First-principles data

crystal  system  functional  remark  result
dried amorphous SiO2, with strained, exposed Si and 1.4 free OH per nm²  surface Si atom (bonded to 3 O, and to Cl of the adsorbate; 1.2 Å below the adsorbate-free surface's top heavy atom) beside reacted AlCl3 (split into AlCl2 (on O) and Cl (on Si)), coverage 0.69 per nm²  r²SCAN ΔSCF on r²SCAN+rVV10 geometries  its lab check passed, but had no case like this; one small patch, and a learned potential made the glass; the surface is metastable, as it has a lower form; other products may be lower  E_B(Si 2p3/2) (adsorbate-free surface E_vac = 0, calibrated to one experimental line) 109.06 eV; Si 2p3/2 binding energy shift relative to the substrate peak 0.25 eV; initial-state contribution to the Si 2p3/2 core-level shift relative to the substrate peak 0.39 eV; Si 2p3/2 final-state shift vs. the substrate line -0.14 eV
clean Si(100)-p(2×2) surface with asymmetric dimers  surface Si atom (bonded to 3 Si, and to Cl of the adsorbate; 0.3 Å below the adsorbate-free surface's top heavy atom; one of 2 alike) beside reacted PCl3 (split into P (on Si) and 3 × Cl (on Si)), 0.85 nm⁻² coverage  r²SCAN ΔSCF on r²SCAN+rVV10 geometries  its lab check passed, but had no case like this; other products may be lower  E_B(Si 2p3/2) (adsorbate-free surface E_vac = 0, calibrated to one experimental line) 105.09 eV; Si 2p3/2 binding energy shift relative to the substrate peak 0.84 eV; initial-state contribution to the Si 2p3/2 core-level shift relative to the substrate peak 0.61 eV; Si 2p3/2 final-state shift vs. the substrate line 0.23 eV
bare (010) surface of NiSi (space group Pnma, b < a and b < c)  Si atom (bonded to 2 H and 2 Cl, and to Si of the surface) of intact adsorbed SiH2Cl2, 0.89 nm⁻² coverage  RPBE ΔSCF on r²SCAN+rVV10 geometries  its lab check passed, but had no case like this; the thin slab distorts; the surface is metastable, as it has a lower form; at best metastable, as a reacted form is lower  binding energy E_b of the silicon 2p3/2 level with respect to the Fermi energy after calibration to one experimental line 100.59 eV; Si 2p3/2 binding energy shift relative to the substrate peak 0.91 eV
clean (0001) surface of β-Si₃N₄  surface Si atom (bonded to 3 N, and to N of the adsorbate; 0.3 Å below the adsorbate-free surface's top heavy atom) beside intact adsorbed NH3, 0.67 nm⁻² coverage  PBEsol ΔSCF on r²SCAN+rVV10 geometries  its lab check passed, but had no case like this; the surface is metastable, as it has a lower form  E_B(Si 2p3/2) (adsorbate-free surface E_vac = 0, calibrated to one experimental line) 106.86 eV; Si 2p3/2 binding energy shift relative to the substrate peak 0.13 eV
pristine NiAl(110)  Si atom (bonded to 3 H, and to 2 Ni of the surface) of intact adsorbed SiH3, 1.08 nm⁻² coverage  PBEsol ΔSCF on r²SCAN+rVV10 geometries  its lab check passed, but had no case like this  binding energy E_b of the silicon 2p3/2 level with respect to the Fermi energy after calibration to one experimental line 99.75 eV
bare MgO(100)  Si atom (in H9NSi3; bonded to 4 H and N, and to O of the surface) of reacted trisilylamine (rearranged), coverage 0.71 per nm²  HSE06 ΔSCF on r²SCAN+rVV10 geometries  its lab check passed, but had no case like this; other products may be lower  E_B(Si 2p3/2) (adsorbate-free surface E_vac = 0, calibrated to one experimental line) 104.53 eV
clean Si-Co-Si trilayer-terminated CoSi₂(111)  surface Si atom (bonded to 3 Co and 2 Si, and to N and Sn of the adsorbate; 0.1 Å above the adsorbate-free surface's top heavy atom) beside reacted Sn(NMe2)4 (split into C6H18N3Sn (on Co and Si) and C2H6N (on Si)), 0.91 nm⁻² coverage  PBEsol ΔSCF on r²SCAN+rVV10 geometries  its lab check passed, but had no case like this; other products may be lower  binding energy E_b of the silicon 2p3/2 level with respect to the Fermi energy after calibration to one experimental line 99.68 eV; Si 2p3/2 binding energy shift relative to the substrate peak 0.10 eV